DFT results

formula  symmetry  functional  ΔEf [eV per atom]
Sc6SbAs3Se2  C2, no. 5  PET-OMAD-S (machine-learned potential)  -1.48